DFT results

r2SCAN meta-GGA gives Al2 Co3 Si1 in P$\bar{3}$m1 an atomic volume of 11.0 Å3/atom.